Computed values

1. otherwise Cl-covered Ge(001) with a (2×1) reconstruction, reaction Br* + H* → HBr(g) (recombinative desorption) at the two atoms of one dimer (Ge-Br and Sn-H), in-plane supercell area 2.56 nm²: HSE06-D3(BJ)//r2SCAN+rVV10 with a ωB97M-V cluster correction (remark: not checked against measurements) energy of reaction to the separated products 1.79 eV, reaction energy with products still adsorbed 1.14 eV, energy needed to release the adsorbed product into the gas phase 0.65 eV
2. Si(100)(2×1) with two H atoms per dimer (one on each Si), etch step H2O2(g) → H2O (near the surface, with no covalent bond to it) + O (on the site's neighbour Si and a further Si), with the surface's Si-Si and As-Si parted (the first reaction of H2O2 near the Si-Si back bond of (*Si)2(*SiH)SiH; doped with As; As in place of a subsurface Si, two bonds from the site), A_cell = 1.18 nm²: rev-vdW-DF2//r2SCAN+rVV10 (remark: not checked against measurements; a state is metallic, and so sensitive to the k-mesh; for very heavy doping, and the dopant's effect is uncertain by about 0.1 eV) relative energy of the product (separated reactants = 0) -3.95 eV
3. elementary step CHNH* + * → CNH* + H* on Pt(111): RPBE//rev-vdW-DF2 (remark: not checked against measurements) reaction energy at infinite separation of the adsorbed species 0.00 eV
4. amorphous SiO2 with 4.1 OH per nm², reaction (O)2AlCl* + H2O → (O)2Al(OH)* + HCl (co-reactant's ligand exchange; following O-H* + AlCl3 → O-AlCl2* + HCl and then O-H* + O-AlCl2* → (O)2AlCl* + HCl; the grafted Al is bonded to two O and one OH of the surface), 1.45 nm² cell: RPBE//r2SCAN+rVV10 (remark: not checked against measurements; one patch of a glass that a learned potential made) ΔE_rxn (separated reactants → separated products) 0.41 eV, E_rxn at the preferred site among those considered (non-interacting reactants to non-interacting products) 0.31 eV, ΔE (separated reactants → adsorbed products, before desorption) 0.48 eV, energy change on desorption of the product molecule (adsorbed → gas) -0.06 eV
5. NiCl2(10-14), ligand transfer Cl* + Hdmae → dmae* + HCl (dmae = 2-dimethylaminoethoxide), which hands dmae to a top Ni atom (originally bonded to 5 Cl), 1.44 nm² cell: RPBE//r2SCAN+rVV10 (remark: not checked against measurements; the product has a lower form) ΔE_rxn (separated reactants → separated products) 0.46 eV, energy of the desorbed gaseous product relative to its adsorbed state 0.01 eV
6. the reaction CH3OH* → CH3* + OH* on Ir(111) precovered with 7.8 Cl per nm², 1.03 nm² cell: rev-vdW-DF2 (remark: not checked against measurements; the layer rearranges into a higher form than its reference, and a lower one may exist; the search may have missed a lower arrangement of the layer) reaction energy at infinite separation of the adsorbed species 0.64 eV
7. step Al(C2H5)3F* + ZrF3* → Al(C2H5)2F* + Zr(C2H5)F3* on ZrAl3(110) (D0_23 structure, Al-terminated): RPBE//rev-vdW-DF2 (remark: this method puts whole depositions too far uphill) reaction energy at infinite separation of the adsorbed species -0.47 eV
8. otherwise bare AlN(10-10), reaction Ga(CH3)3(g) + NH2* → NH(Ga(CH3)2)* + CH4(g) (exchange with a surface group; the two bonds swap partners) at a surface Al atom, H adsorbed on a neighbouring N atom, 1.23 nm² slab cell: r2SCAN+rVV10 (remark: not checked against measurements; other bonds change too; the reference surface relaxed to a lower form; the surface rearranged as it relaxed) ΔE_rxn from the separated reactants to the separated products -1.67 eV, reaction energy ΔE, separated reactants → adsorbed products (before desorption) -1.34 eV
9. reaction CHCHCHCHCH* + O* → CHCHCCHCH* + OH* on the Rh(100) surface: optB88-vdW//rev-vdW-DF2 (remark: not checked against measurements) reaction energy at infinite separation of the adsorbed species -0.49 eV
10. reaction Al(CH3)(Cp)* → Al(CH3)* + (Cp)* on Al/Ru-terminated RuAl(110): r2SCAN+rVV10//rev-vdW-DF2 (remark: this method puts whole depositions too far uphill; an adsorbate's ring lies on the surface, and has nearly left its metal; the slab's lower magnetic state isn't used) reaction energy at infinite separation of the adsorbed species -0.53 eV
11. reaction Al(N(CH3)2)(EtCp)* → Al(N(CH3)2)* + (EtCp)* on Al-terminated Ni2Al3(10-11): optB88-vdW//rev-vdW-DF2 (remark: this method puts whole depositions too far uphill) reaction energy at infinite separation of the adsorbed species -0.28 eV
12. the reaction COOH* → CO* + OH* on Si/Ti-terminated C54-TiSi2(131) (axes a < b < c): rev-vdW-DF2 (remark: not checked against measurements) reaction energy at infinite separation of the adsorbed species -1.25 eV
13. loss of one F atom from adsorbed SiFI3 to the surface, forming SiI3* and F*, on Si-terminated Mo5Si3(110): r2SCAN+rVV10//rev-vdW-DF2 (remark: not checked against measurements) reaction energy at infinite separation of the adsorbed species -1.00 eV
14. CoAl(110), Al/Co-terminated: CO* → C* + O*: rev-vdW-DF2 (remark: not checked against measurements) reaction energy at infinite separation of the adsorbed species 0.25 eV
15. the reaction CH3* → CH2* + H* on Si-terminated NbSi2(10-12) precovered with 11.7 Si per nm², 1.53 nm² cell: r2SCAN+rVV10//rev-vdW-DF2 (remark: not checked against measurements; the layer has a lower arrangement that the search missed) reaction energy at infinite separation of the adsorbed species -0.22 eV
16. hydrogenated amorphous silicon carbide (SiC:H) with 42% H (modelled as Si40C44H60), reaction Si-C + H2S → Si-SH + H-C of one molecule with one Si-C bond, at one 1.9 Å bond picked for a low transition state, with the attacked Si bonded to 4 C, and the leaving C to 4 Si at angles of 86°, 121° and 122° to the bond: r2SCAN+rVV10 (remark: this method missed its lab check on reaction energies; the glass is a bond-switching model) reaction energy ΔE referenced to the isolated molecule and the bare glass, negative if favorable 1.24 eV
17. clean GaP(001)-2×4 with mixed dimers, reaction Si2H6(g) → SiH3* + SiH3* (dissociative adsorption; SiH3 goes to the Ga atom and SiH3 to the P atom) at the two atoms of one dimer (bare Ga and bare P), 2.36 nm² cell: RPBE//r2SCAN+rVV10 (remark: not checked against measurements; the path's product lies well above the lowest) final-state energy referenced to the separated reactants 0.61 eV
18. otherwise adsorbate-free Si0.5Ge0.5(001) 2×1 surface, epitaxially strained to Si (−2.0%), reaction SiH2Cl* → SiH2* + Cl* (decomposition of an adsorbed fragment; the group's Cl moves to a surface Si atom that is three or more bonds from its site, and its Si atom bonds to a surface Si atom that is two bonds from its site) at the two atoms of one dimer (Si-SiH2Cl and Si-Cl), in-plane supercell area 2.36 nm²: r2SCAN+rVV10 (remark: not checked against measurements; a state with two lone dangling bonds may have a lower, spin-polarized form; one random arrangement of the alloy; the reference surface relaxed to a lower form) net energy change on reaction, ΔE -0.59 eV
19. reaction AlH(N(CH3)2)* → AlH* + N(CH3)2* on Al/Cu-terminated θ-CuAl2(101): r2SCAN+rVV10//rev-vdW-DF2 (remark: this method puts whole depositions too far uphill) reaction energy at infinite separation of the adsorbed species 0.12 eV
20. non-crystalline SiCN hydrogenated to 21 at.% H (cell formula Si46N32C26H28), reaction Si-N + HCl → Si-Cl + H-N of one molecule with one Si-N bond, lowest identified by screening such bonds: rev-vdW-DF2 on r2SCAN+rVV10 geometries (remark: the same calculation in r2SCAN+rVV10 missed its lab check on reaction energies; the glass is a bond-switching model; this glass's gap and easiest reactions may be those of defects) reaction energy ΔE referenced to the isolated molecule and the bare glass, negative if favorable -1.35 eV
21. reaction AlH(CH3)2* → Al(CH3)2* + H* on Al-terminated γ-TiAl(110) precovered with 3.7 CH3CH(CH3)O per nm², slab cell with a surface area of 1.37 nm²: rev-vdW-DF2 (remark: this method puts whole depositions too far uphill; an adsorbed state may be short-lived; the layer rearranges into a higher form than its reference, and a lower one may exist; the search may have missed a lower arrangement of the layer) reaction energy at infinite separation of the adsorbed species -0.95 eV
22. TeO2 in the amorphous state, reaction Te-O + HF → Te-F + H-O of one molecule with one Te-O bond, one site chosen for a low-lying TS, d(Te–O) = 2.22 Å, ∠Te–O–Te = 132°, 4 O on the attacked Te, 2 Te on the leaving O: r2SCAN+rVV10 (remark: this method missed its lab check on reaction energies; a learned potential made the glass; other bonds change too; the molecule splits at another bond first) reaction energy ΔE referenced to the isolated molecule and the bare glass, negative if favorable -0.40 eV
23. β-Si3N4(0001) with 6.0 NH2 and 6.0 NH per nm², etch step (*N)2(*NH)SiF + HF(g) + NH3(g) → (*N)(*NH)SiF2 + *NH + NH3(g) (HF breaking the Si-N back bond (to *N), with NH3 as the proton's relay), 1.50 nm² cell: RPBE//r2SCAN+rVV10 (remark: not checked against measurements) ΔE_rxn (separated reactants → separated products) 0.89 eV, most favorable ΔEr among the sites examined, with reactants and products both at infinite separation 0.22 eV, reaction energy before product desorption, relative to the separated reactants 0.86 eV
24. the reaction WOI3* → WI3* + O* on W(110): RPBE//rev-vdW-DF2 (remark: this method puts whole depositions too far uphill; a bond is so stretched that an adsorbate may be little more than its pieces) reaction energy at infinite separation of the adsorbed species -1.03 eV